Calculated properties

At the r²SCAN+rVV10 level, the band of the Si-O stretch of OH bonded to La and Si (mixed with the Si-O stretch of OH bonded to Si; the lower in wavenumber of 2 such; one mode per cell) at the reacting site after the step La-O-H* + HfCl4 → La-O-HfCl3* + HCl (earlier: LaCp3 binds at O-H and loses Cp as CpH, then H2O replaces the grafted group's Cp with OH, releasing CpH (twice)) on low-cristobalite SiO₂(101) (single-silanol coverage: 4.9 nm⁻²) (in-plane cell area of 1.6 nm²) (remark: such values missed their lab check in r2SCAN+rVV10; the product may have lower forms) shows a harmonic normal-mode frequency of 886 cm⁻¹ and a harmonic frequency with H replaced by D of 886 cm⁻¹.